{"compound": "ordered Sn0.1Ge0.3Si0.6", "space_group": "Imm2", "method": "r²SCAN", "calculated direct gap E_g,dir [eV]": 0.264}
{"compound": "Sr2Ca2Mg2P2BiSb", "space_group": "Cm", "method": "HSE06", "polycrystalline longitudinal elastic wave velocity v_l [km/s]": 4.372, "transverse elastic wave velocity in the polycrystal [km/s]": 2.572, "elastic Debye temperature θ_D [K]": 276.2}
{"compound": "cesium potassium sulfide (CsKS)", "space_group": "R-3m", "method": "r²SCAN", "calculated density [g/cm^3]": 2.843, "average nearest-neighbor distance [Å]": 3.242, "a [Å]": 5.465, "unit-cell edge length c [Å]": 27.64, "average K-site bond length (4 nearest neighbors) [Å]": 3.276}
{"compound": "vanadium tantalum carbide (VTaC)", "space_group": "R3m", "method": "HSE06", "calculated band gap E_g [eV]": 0.00}